r2SCAN run on CsLiHfSe3 [#63] finished: ΔHf = -1.6 eV per atom
r2SCAN+rVV10 run on Nb2CS2 [#166] finished: ΔHf = -1.1 eV per atom
r2SCAN+rVV10 run on Cs2PtGe [#63] finished: ΔHf = -0.3 eV per atom
r2SCAN run on barium chloroiodide (BaICl) [#62] finished: ΔHf = -2.6 eV per atom
r2SCAN+rVV10 run on Rb2GaBiH2 [#44] finished: ΔHf = -0.4 eV per atom
r2SCAN run on KSc(SO4)2 [C2/m] finished: ΔHf = -2.2 eV per atom
rev-vdW-DF2 run on InGa2AlSe4 [P3m1] finished: ΔHf = -0.6 eV per atom
r2SCAN run on Tc2B2C [#194] finished: ΔHf = -0.3 eV per atom
r2SCAN run on Ti2WGe2 [#127] finished: ΔHf = -0.5 eV per atom
r2SCAN+rVV10 run on CaRuSn [P4/nmm] finished: ΔHf = -0.4 eV per atom
r2SCAN+D4 run on HfSbTe [P4/nmm] finished: ΔHf = -0.5 eV per atom
r2SCAN+rVV10 run on PtCu7 [#225] finished: ΔHf = -0.1 eV per atom
r2SCAN run on Ag3S8 [#148] finished: ΔHf = 0.0 eV per atom
HSE06+D3 run on BiBr2F [#59] finished: ΔHf = -1.3 eV per atom
r2SCAN+rVV10 run on RaPb2F6 [#139] finished: ΔHf = -3.1 eV per atom
r2SCAN run on ZrCu [Pm-3m] finished: ΔHf = -0.1 eV per atom
r2SCAN run on HoCuPF [#129] finished: ΔHf = -2.2 eV per atom
r2SCAN run on BaB3O5(OH) [P21] finished: ΔHf = -2.5 eV per atom
PBE run on L21 Pd2ZrIn finished: ΔHf = -0.7 eV per atom
r2SCAN run on BaSr3Ti4O12 [#123] finished: ΔHf = -3.4 eV per atom
HSE06 run on perovskite cadmium metastannate finished: ΔHf = -1.4 eV per atom
HSE06+D3 run on AgHg2Te2I [Imm2] finished: ΔHf = -0.2 eV per atom
r2SCAN+rVV10 run on half-Heusler CePdBi finished: ΔHf = -1.0 eV per atom
r2SCAN+rVV10 run on Sn2AsI2 [#164] finished: ΔHf = -0.3 eV per atom